DFT results

crystal	space group	method	remark	result
AgNi<sub>4</sub>PtRh<sub>3</sub>	Cm	DFT-r2SCAN	-	mean bond length at the Pt site for 12-fold coordination 2.653 angstrom; mean bond length at the Ni site for 12-fold coordination 2.642 angstrom
Co<sub>2</sub>Fe<sub>6</sub>Ni<sub>2</sub>PdPt	Cm	DFT-PBEsol	-	mean bond length at the Pt site for 12-fold coordination 2.570 angstrom; mean bond length at the Pd site for 12-fold coordination 2.569 angstrom
Pd<sub>2</sub>Pt<sub>6</sub>Si	Immm	DFT-r2SCAN	-	mean bond length at the Pt site for 12-fold coordination 2.763 angstrom
MnPd<sub>3</sub>Pt<sub>2</sub>	C2	DFT-r2SCAN	not the ground state	mean bond length at the Pt site for 12-fold coordination 2.767 angstrom; mean bond length at the Pd site for 12-fold coordination 2.769 angstrom